1. interstitial O near the SiO₂/4H-SiC interfaces on both polar faces, SiO₂/4H-SiC(0001̄) C-face interface 2, 3.9 Å into the amorphous SiO₂, neighbours 2 Si at q = 0 and 2 Si at q = -2: r²SCAN (remark: one site in one model; includes a wider rearrangement of the stack; its rebonding leaves an atom further out short of a bond; the defect moves or rebonds away from this site; not converged with the cell's size; its depth differs with its charge; the same calculation in HSE06 missed its lab check) effective correlation energy U (charge -1) 0.04 eV
2. Zn_Hf near the a-HfO₂/a-InGa₃Zn₂O₈ interface, 0.1 Å deep in the a-InGa₃Zn₂O₈ layer measured from interface 1, bonded to 6 O: r²SCAN (remark: one site in one model; includes a wider rearrangement of the stack; not converged with the cell's size; its depth differs with its charge; the same calculation in HSE06 missed its lab check) effective correlation energy U (charge -1) 0.25 eV
3. near-interface W vacancy in the amorphous Al₂O₃/monolayer WSe₂ stack, z = 3.2 Å into the ML WSe₂ from interface 2, site with 6 Se nearest neighbours: HISS (remark: one site in one model; includes a wider rearrangement of the stack; the carrier is trapped on other atoms nearby; not converged with the cell's size; a broken-symmetry spin state; the same calculation in HSE06 missed its lab check) effective correlation energy U (charge -2) 0.07 eV, effective correlation energy U (charge -3) 0.95 eV
4. N on O's site in amorphous Ga-Zn oxide (Ga:Zn = 2:1), at an O site originally bonded to Ga at 1.83 Å, Ga at 1.84 Å, Zn at 2.02 Å: HSE06 (relaxed in HSE06) (remark: a learned potential made the glass; not checked against measurements, and a related check on crystals missed; one site in one model) effective correlation energy U 1.20 eV
5. O_i near the SiO₂/GaN interface, both polar faces of GaN, 3.0 Å into the GaN from interface 1, the Ga face, (0001), of GaN against SiO2, bonded to 4 Ga at charge +2, bonded to 3 Ga + 1 N at charge 0: HSE (remark: one site in one model; includes a wider rearrangement of the stack; the defect moves or rebonds away from this site; this method missed its lab check) effective correlation energy U (charge +1) 0.95 eV
6. N vacancy near the interface of SiO2 on Si3N4 (model 2), 4.9 Å deep in the a-Si₃N₄ layer measured from interface 2, bonded to 3 Si: TASK (remark: one site in one model; not converged with the cell's size; the same calculation in HSE06 missed its lab check) effective correlation energy U (charge 0) -0.63 eV, effective correlation energy U (charge -1) 2.27 eV, effective correlation energy U (charge -2) -1.16 eV
7. near-interface Ge vacancy in SiO₂/Si₀.₇₅Ge₀.₂₅(001) (Si₀.₇₅Ge₀.₂₅ pseudomorphic to Si), 4.7 Å into Si₀.₇₅Ge₀.₂₅ from interface 2, local environment 1 Ge + 3 Si: HISS (remark: one site in one model; a nearby site is lower; a lower state of another sort isn't counted; the same calculation in HSE06 missed its lab check) effective correlation energy U (charge +1) 0.52 eV
8. Ga vacancy near the interface between Al₂SiO₅ and GaN(0001), in GaN, 1.5 Å from interface 2 (GaN (0001̄), N face, against Al₂SiO₅), 4 N neighbours: HISS (remark: one site in one model; not converged with the cell's size; the same calculation in HSE06 missed its lab check) effective correlation energy U (charge -2) 0.98 eV